With r²SCAN+rVV10, we obtain for neodymium cobalt nickel silicide (Nd₂CoNiSi₂) (space group P-4m2) an average surface energy γ_avg of the Wulff particle of 1.17 J m⁻², a relative area of the most exposed facet family in the Wulff construction of 47 %, a flatness of the Wulff construction of 2.06, a degree of elongation of the equilibrium particle shape of 1, a degree of sphericity of the equilibrium crystal habit of 0.83 and a 5 nm particle formation energy of -0.520 eV per atom.

With r²SCAN+rVV10, we obtain for InGa5Sb29 (space group P3m1) an average surface energy γ_avg of the Wulff particle of 0.47 J m⁻², a relative area of the most exposed facet family in the Wulff construction of 32 %, a flatness of the Wulff construction of 1.49, a degree of elongation of the equilibrium particle shape of 1, a degree of sphericity of the equilibrium crystal habit of 0.90 and a 5 nm particle formation energy of 0.083 eV per atom.

With r2SCAN, we obtain for SnB₄O₇ (space group P2/c) an average surface energy γ_avg of the Wulff particle of 0.22 J m⁻², a relative area of the most exposed facet family in the Wulff construction of 51 %, a flatness of the Wulff construction of 3.28 and a 5 nm particle formation energy of -2.309 eV per atom.

Calculations on Ni8Zn3Si13 (space group F-43m) with r2SCAN yield an average surface energy γ_avg of the Wulff particle of 1.50 J m⁻², a relative area of the most exposed facet family in the Wulff construction of 41 %, a flatness of the Wulff construction of 1, a degree of elongation of the equilibrium particle shape of 1, a degree of sphericity of the equilibrium crystal habit of 0.94 and a 5 nm particle formation energy of -0.198 eV per atom.

With r2SCAN, we obtain for titanium tin oxide (Ti₃Sn₂O₈) (space group Pbam) an average surface energy γ_avg of the Wulff particle of 0.38 J m⁻², a relative area of the most exposed facet family in the Wulff construction of 45 %, a flatness of the Wulff construction of 1.35, a degree of elongation of the equilibrium particle shape of 2, a degree of sphericity of the equilibrium crystal habit of 0.84 and a 5 nm particle formation energy of -2.606 eV per atom.

Calculations on trigonal BaSi₂ (face: (0 0 1)) with r²SCAN+rVV10 yield an average surface energy γ_avg of the Wulff particle of 0.65 J m⁻², a relative area of the most exposed facet family in the Wulff construction of 28 %, a flatness of the Wulff construction of 1, a degree of elongation of the equilibrium particle shape of 1.35, a degree of sphericity of the equilibrium crystal habit of 0.93 and a 5 nm particle formation energy of -0.324 eV per atom.

With r2SCAN, we obtain for holmium scandium selenide (HoSc₇Se₂) (space group Pma2) an average surface energy γ_avg of the Wulff particle of 0.63 J m⁻², a relative area of the most exposed facet family in the Wulff construction of 59 % and a degree of elongation of the equilibrium particle shape of 1.08.

With r2SCAN, we obtain for titanium nitride (Ti₅N₆) (space group Cmme) an average surface energy γ_avg of the Wulff particle of 1.11 J m⁻², a relative area of the most exposed facet family in the Wulff construction of 40 %, a flatness of the Wulff construction of 1.31, a degree of elongation of the equilibrium particle shape of 1.07, a degree of sphericity of the equilibrium crystal habit of 0.80 and a 5 nm particle formation energy of -1.647 eV per atom.